DFT results

| crystal | symmetry | method | remark | top zone-centre optical mode [cm⁻¹] |
|---|---|---|---|---|
| CdCl2 | R-3m | r²SCAN+rVV10 | without LO-TO splitting | 233 |